We ran r²SCAN+rVV10 on rock-salt MgO with 2 Ga for Mg and 2 Li for Mg in 16 formula units (lowest arrangement found, stress-free, space group P4/mmm, pseudocubic axes a ≤ b ≤ c) (remark: not checked against measurements) and found that its a-axis lattice constant is 4.163 angstrom, its lattice parameter b is 4.178 angstrom, its c is 4.178 angstrom and its cell volume per formula unit is 18.16 Å^3.
When an O atom (bonded to 4 In; 3.69 Å from the defect) at an O vacancy (charge +2; the missing O was bonded to 4 In; nearest metals In at 2.1 Å, In at 2.2 Å, In at 2.5 Å, In at 2.6 Å and Zn at 3.4 Å) in amorphous In-Ga-Zn oxide (In:Ga:Zn = 10:1:1) is calculated with HSE06 on r²SCAN geometries (remark: such values missed their lab check; a learned potential made the glass), the ¹⁷O quadrupolar coupling constant C_Q is 2.02 MHz.
When the band of the skeletal bend at N bonded to two C and two Ir (mixed with the rock of CH3 bonded to N; the highest in wavenumber of 3 such; one mode per cell) at the reacting site before the step SiMe3* → SiMe2* + Me* (earlier: SiMe3(NMe2) dissociates at its bond to NMe2) on bare Ir(111) (1.0 nm² cell) is calculated with rev-vdW-DF2 (remark: such values missed their lab check in r2SCAN+rVV10), the wave number (harmonic) is 520 cm⁻¹.
When the gallium–sulfur complex (Ga_Si–S_O) in quartz (SiO₂) (P3₂21) (C1-symmetric defect with net charge +1) is calculated with r2SCAN, the sulfur–oxygen bond distance in the defect center is 1.651 angstrom and the total magnetic moment (spin contribution) is 0 μ_B.
When gadolinium-doped ZrO₂ in the polar Pca2_1 phase, Gd on 12.5% of cation sites with compensating V_O on 3.12% of O sites (film constrained in plane to the (001) net of the polar phase, biaxially strained by +2%, own lowest-energy orientation, alloy modeled by one Zr₂₈Gd₄O₆₂ SQS) is calculated with r2SCAN (remark: not checked against measurements), the smallest pseudocubic lattice constant is 5.069 angstrom, the length of the middle pseudocubic axis is 5.224 angstrom and the longest pseudocubic axis is 5.415 angstrom.
We ran r²SCAN+rVV10 on XeF₂ adsorbed on the hydroxylated (0001) surface of wurtzite ZnO with 5.6 bridging OH per nm² (adsorbed as the whole molecule, 0.92 per square nanometre) (remark: the slab has an unscreened polarization field; at best metastable, as a reacted form is lower in r2SCAN+rVV10) and found that its total Bader charge summed over the adsorbate atoms, net of nuclear charge is -0.04 e and its vacuum-level change caused by the adsorbate is 0.09 eV.
We ran a mean-field microkinetic model on RPBE//rev-vdW-DF2 (worse than guessing on published processes) on thermal atomic layer deposition of TiSi on Si-terminated TiSi(210) (cell setting b < c < a) using Ti(N(CH₃)₂)4 followed by Si₂H₆ (doses: 10 Pa for 2 s then 100 Pa for 10 s, with 5 s purges) (remark: this model missed its lab check; growth from the precursor alone may be false; the model has no sink for the precursor's carbon, so any that stays limits growth; saturation is unsure, as dense layers rebuild the surface; no growth of TiSi; that may be false, as this functional puts deposition too far uphill) and found that its net growth per cycle of silicon at a deposition temperature of 400 °C is 0.00 atoms/nm² and its net growth per cycle of titanium at a deposition temperature of 400 °C is 0.00 atoms/nm².
When the recoil ejection of AlCl2 from the surface of Cl/Al(111) at a coverage of 10.9 atoms/nm² (AlCl₂ given 3.154 eV along the outward surface normal as one unit, bound by 2 Al-Cl bonds, Al 1.96 Å beneath the top atom, 0.83 nm² cell, T = 0 K, one MD run, leaving fragment counted as the kicked atoms and any ligands that stayed on them, without those that detached) is calculated with r²SCAN molecular dynamics, the F_restore on the departing fragment, t = 22.43 fs is 2.18 eV/Å, the F_restore on the departing fragment, t = 47.59 fs is 2.62 eV/Å, the F_restore on the departing fragment, t = 89.82 fs is 0.60 eV/Å, the F_restore on the departing fragment, t = 179.43 fs is -0.21 eV/Å, the F_restore on the departing fragment, t = 315.78 fs is 0.16 eV/Å and the F_restore on the departing fragment, t = 494.98 fs is -0.41 eV/Å.
We ran rev-vdW-DF2 on Si₃H₈* dissociation to SiH₃SiHSiH₃* + H* on the Ti₅Si₃(0001) surface exposing both Si and Ti (remark: not checked against measurements; the program warned about an electronic state) and found that its ΔE_rxn (species adsorbed separately) is -1.69 eV.
When the solution-phase oxidation by ClO⁻ of the Si–Si linkage in SiH₂(OH)–SiH₃ (a cluster mimicking silicon, with water as solvent) (extra explicit H2O: 3, etchant: 1 mol/L, mechanism: one-step oxidation) is calculated with r²SCAN-D4/SMD//B3LYP-D4 (remark: this method missed its lab check), the complexation free energy at 25 °C (reactant complex minus separated reactants) is 13.5 kJ mol⁻¹, the Gibbs energy of the transition state relative to the separated reactants (2 Si-O bonds form, Si-Si breaks and O-Cl breaks, 25 °C) is 34.0 kJ/mol and the Gibbs free energy change from the separated reactants to the product complex at 25 °C is -488.2 kJ mol⁻¹.
When H adatom on Al/Ni-terminated NiAl(110) pre-dosed with Al(CH₃) at 4.9 nm⁻² (A = 1.64 nm²) is calculated with optB88-vdW//rev-vdW-DF2 (remark: the same calculation in rev-vdW-DF2 missed its lab check on clean surfaces), the E_form (ref. H₂(g)) is -0.15 eV.
We ran r²SCAN+rVV10 on the reaction F(g) → F(surface) on Si(111) terminated with 1 ML F (one per top Si atom) and carrying an extra 1.7 F/nm² (cell area 1.15 nm²) (remark: this method missed its lab check on metals; a rebuilt layer, which a real surface needn't reach) and found that its mean differential reaction energy over the range from zero to this coverage is -4.30 eV.
When one H2O molecule in amorphous As2Se3 (at one cell's bottleneck, centred 2.18 Å from the nearest atom of the undisturbed glass, closest contact H to Se 2.28 Å) is calculated with r²SCAN+rVV10 (remark: not checked against measurements; a learned potential made the glass), the permeation barrier (highest point on the lowest-barrier path through the glass, relative to the free gas) is -0.04 eV, the overall diffusion barrier along the optimal minimum-energy path (MEP) through the glass, referenced to the lowest-energy site is 0.58 eV and the ΔZPE (permeation barrier) is 0.06 eV.
When SiCl₄* scission to SiCl₃* + Cl* on Si-terminated RhSi (011) (MnP structure type, axis convention b < a < c) precovered by 20.2 Rh nm⁻² (A = 1.58 nm²) is calculated with RPBE//rev-vdW-DF2 (remark: the saddle is mainly another motion than the bond's breaking; the reactant is unbound in this method, so this means little), the activation energy from the adsorbed reactant is 0.39 eV.
When rock-salt MgO with 4 B for Mg and 2 Mg vacancies per 16 formula units (minimum-energy configuration among those sampled, fully optimized, Cm symmetry, a ≤ b ≤ c in pseudocubic notation) is calculated with r²SCAN+rVV10 (remark: not checked against measurements; the rock-salt cell is partly reconstructed; includes local shifts around the defects), the average a-axis polar displacement of magnesium atoms is 0.084 angstrom, the b component of the average Mg polar displacement is 0.126 angstrom, the mean polar off-centring of magnesium along the c axis is 0.211 angstrom and the ionic dipole moment per unit volume from formal charges is 64.9 μC cm⁻².
When the bimolecular gas-phase abstraction step Br + SiH(CH₃)₃ → Si(CH₃)₃ + HBr is calculated with collision-limit rate theory on ωB97M-V//ωB97X-D3(BJ) (remark: no saddle was found, and the real rate may be far lower), the decadic logarithm of an upper limit on the probability that a collision results in reaction at 100 °C in the high-pressure limit is -4.3, the decadic logarithm of an upper limit on the probability that a collision results in reaction at 200 °C in the high-pressure limit is -3.1, the decadic logarithm of an upper limit on the probability that a collision results in reaction at 300 °C in the high-pressure limit is -2.3 and the decadic logarithm of an upper limit on the probability that a collision results in reaction at 400 °C in the high-pressure limit is -1.7.
We ran PBEsol on As diffusion along the coincidence interface of Rh(111) with Ti-terminated TiN(111) (matched at 16:13 surface cells, rotated by 13.9°, TiN strained by -0.4% and -0.4%) (remark: the same calculation in r2SCAN missed its lab check; an idealized interface) and found that its migration energy of the substitutional arsenic–rhodium vacancy complex along [1̄01] is 1.93 eV and its migration energy of the substitutional arsenic–rhodium vacancy complex along [12̄1] is 1.93 eV.
We ran HSE06 on r²SCAN geometries on an O atom (bonded to 2 Ga and 1 Zn; 3.73 Å from the defect) at an O vacancy (charge 0; the missing O was bonded to 2 Ga and 1 Zn; nearest metals Ga at 1.5 Å, Ga at 1.7 Å, Zn at 2.5 Å, Ga at 3.5 Å and Ga at 3.8 Å) in non-crystalline Ga-Zn oxide of metal composition Ga:Zn = 1:1 (remark: such values missed their lab check; a learned potential made the glass) and found that its ¹⁷O quadrupolar coupling constant C_Q is 6.67 MHz.
When a C atom (in C5H5Ru; bonded to H, 2 C and Ru; one of 5 alike) of the adsorbed product of the step RuCp2 → Ru(C5H5)* + C5H5* on 0.25 ML O(fcc)/Pt(111)-(2×2) (surface coverage 0.94 nm⁻²) is calculated with RPBE ΔSCF on r²SCAN+rVV10 geometries (remark: not checked against measurements; the program warned about the relaxation's electronic state; the product may have lower forms), the C 1s core-level shift relative to C bonded to H, 2 C and Ru in gas-phase RuCp2 (adsorbate-free surface's work function added) is 0.10 eV.
We ran PBEsol on HSE06 geometries on Cr on Ti's site in rutile TiO2 (P42/mnm) (charge +1, spin 1/2, about C1 symmetry, nucleus: O with 1 Cr at 1.84 Å and 2 Ti at 2.00 to 2.07 Å, 1.84 Å from the atom with the most spin) and found that its ¹⁷O isotropic hyperfine coupling constant is 2.97 MHz, its axial component of the ¹⁷O hyperfine tensor, (A∥ − A_iso)/2 is -8.00 MHz, its oxygen-17 quadrupole coupling constant (QCC) is -2.59 MHz and its site spin magnetisation (Voronoi-cell integration) is 0.014 electrons.
We ran HSE06 on Pt on Hf's site in HfZrO4 (Pc) (polar orthorhombic phase, Hf and Zr in alternate (001) planes, charge -1, spin 1/2, about C1 symmetry, nucleus: Hf with 7 O at 2.06 to 2.25 Å, 3.57 Å from the atom with the most spin) (remark: hardly checked against measurements for such a metal; the isotropic part lacks core polarization) and found that its ¹⁷⁷Hf isotropic hyperfine parameter a_iso is -1.67 MHz and its dipolar ¹⁷⁷Hf hyperfine coupling constant T (A∥ = a_iso + 2T) is 0.31 MHz.
When Al on B's site next to B on N's site in h-BN (P63/mmc) (at the measured lattice, charge 0) is calculated with r2SCAN (remark: such values missed their lab check), the initial-state N 1s core-level binding energy shift relative to the pristine crystal for an atom 2.1 Å from the defect center is -0.83 eV, the initial-state N 1s core-level binding energy shift relative to the pristine crystal for an atom 2.2 Å from the defect center is -0.91 eV, the initial-state N 1s BE shift vs. the perfect crystal (avg. of 2 atoms, 2.7 Å from defect center) is -0.38 eV, the initial-state N 1s core-level binding energy shift relative to the pristine crystal for an atom 2.9 Å from the defect center is 0.05 eV, the initial-state N 1s core-level binding-energy shift relative to the perfect crystal (single atom 3.0 Å from the defect center, lower value of the 2 inequivalent sites at that distance) is -0.01 eV and the initial-state N 1s core-level binding energy shift relative to the pristine crystal for an atom 3.0 Å from the defect center (higher value of 2 inequivalent site types at that distance) is 1.54 eV.
We ran HSE06 on r²SCAN geometries on an O atom (bonded to 1 In, 1 Ga and 1 Zn; 3.37 Å from the defect) at an O vacancy (charge 0; the missing O was bonded to 1 In, 1 Ga and 1 Zn; nearest metals Zn at 2.1 Å, In at 2.3 Å, Ga at 2.5 Å, Ga at 2.6 Å and Zn at 3.2 Å) in amorphous multicomponent oxide with In, Ga and Zn cations in a mole ratio of 3:2:1 (remark: such values missed their lab check; a learned potential made the glass) and found that its ¹⁷O quadrupolar coupling constant C_Q is 5.08 MHz.
We ran r²SCAN+rVV10 on the etch step (*N)SiF3 + SF4(g) → *N(SF3) + SiF4(g) (SF4 breaking the last Si-N back bond; once the site has reacted with 2 HF; the site also has a dative bond) on β-Si₃N₄(0001) with surface group densities of 6.0 nm⁻² for NH₂ and 6.0 nm⁻² for NH (in-plane cell area of 1.50 nm²) (remark: not checked against measurements; other bonds change too; the reference surface relaxed to a lower form) and found that its reaction energy from separated reactants to separated products is 0.48 eV and its reaction energy ΔEr (free reactants to adsorbed products, desorption excluded) is 0.13 eV.
We ran r²SCAN+rVV10 on a surface Hf atom (bonded to 5 O and F, and to Cl of the adsorbate; 3.4 Å below the adsorbate-free surface's top heavy atom) beside intact adsorbed ZrCl4 on amorphous HfO₂ surface at a coverage of 6.7 F atoms per nm² (surface coverage 0.84 nm⁻²) (remark: one small patch, and a learned potential made the glass; the surface is metastable, as it has a lower form; a bond of the surface opens) and found that its shortest Hf-O bond distance is 1.97 angstrom, its longest Hf–O bond is 2.37 angstrom, its d_Hf-F is 2.14 angstrom and its distance from surface Hf to the bonded Cl atom of the adsorbate is 2.78 angstrom.
We ran HSE06 on Ge on Al's site next to La on Al's site in α-Al2O3 (R-3c) (in its lowest form at each charge) (remark: the supercell may bias an open shell's anisotropy; not checked against measurements) and found that its dE_f/dε_∥ ((001) biaxial strain, tension positive, charge state +2, EF = E_VBM) is -444 meV/%, its strain derivative of the defect formation energy for uniaxial stress along [100] (tensile strain positive), charge state +2, EF at the VBM, minimum over defect orientations is -188 meV/% and its max. dE_f/dε over orientations (uniaxial stress ∥ [100], tensile ε > 0, q = +2, EF = E_VBM) is -133 meV/%.
We ran r2SCAN on W diffusion along the coincidence interface of Ru(0001) with bcc Ta(110) (6:5 coincidence cell, rotation angle 19.5°, Ta strained by 0.2% and -1.8%) (remark: this method missed its lab check; an idealized interface; metastable, as the host can rebuild around the defect) and found that its segregation energy relative to the most stable site in bulk Ru (negative = favourable) is -0.10 eV.
When Co impurity in HfB₂ (P6/mmm) (chemical potentials bounded by the elemental phases or spontaneous vacancy formation, competing compounds not considered) is calculated with r2SCAN (remark: this method missed its lab check; may not be converged with the cell's size; this route is in doubt), the equilibrium activation energy for diffusion by the Hf vacancy mechanism, relative to its most stable site (Hf-rich limit) is 12.62 eV and the equilibrium activation energy for diffusion by the Hf vacancy mechanism, relative to its most stable site (B-rich limit) is 6.19 eV.
We ran ωB97M-V/C-PCM//B3LYP-D4 on the cleavage of the In–O bond by HCl in water for the InF₂(H₂O)-OIn(OH)₂(H₂O) cluster model of In₂O₃ (3 additional explicit water molecules, 1 M preassociated etchant, incoming ligand binds to the metal first) (remark: this method missed its lab check; the metal has fewer neighbors than in many solids, so may react far more easily than its film; the metal may hold too few waters; ωB97M-V's barriers on metals are below measured ones; forms with a further bridge, which can be much lower, were left out) and found that its overall free-energy barrier ΔG‡ (25 °C, largest climb from the reactants or any earlier minimum) is 41.9 kJ mol⁻¹ and its log10 of the reaction rate per bond in 1/s from the Eyring equation at 25 °C with the preassociated etchant complex at 1 M is 5.5.
We ran transition-state theory on RPBE-D3(0) on r²SCAN+rVV10 geometries on single Si atom on free-standing 1L h-BN with a single B vacancy rimmed by 3 substitutional O atoms (remark: not checked against measurements; bonds of the sheet break open; the atom probably desorbs more easily than it passes; rough, by a factor of ten or more; no tunnelling) and found that its base-10 logarithm of the through-sheet barrier-crossing rate in s⁻¹ (from the landing position, 25 °C) is -24.8 and its base-10 logarithm of the through-sheet barrier-crossing rate in s⁻¹ (from the landing position, 400 °C) is -4.0.
We ran r2SCAN on P_Si at the coincidence interface of tetragonal WSi₂(110) with 3C-SiC(111) terminated by Si (solute on the most compressed Si site, one per 0.71 nm², 4:9 cell match, 0.2° rotation, SiC strain -1.7% and -2.5%) (remark: not checked against measurements; an idealized interface, with no sites tried inside the SiC) and found that its energy change on moving the solute from a substitutional site in bulk WSi₂ to the segregation site is -0.69 eV.
When the intermediate in the aqueous cleavage of the Si-Si bond of SiHF-Si on an edge of a ten-atom cage cut from silicon and capped with H, as on a (100) face (a cluster model of silicon) by HF with H3O⁺ (3 further explicit waters, etchant at 1 mol/L, its parts already together, associative path; at this point: adduct) is calculated with ωB97M-V/SMD//B3LYP-D4, the Si–Si(leaving group) Wiberg bond index is 0.95, the IAO charge on the central Si atom is 0.78 e and the charge of the departing Si atom in the intrinsic atomic orbital basis is 0.00 e.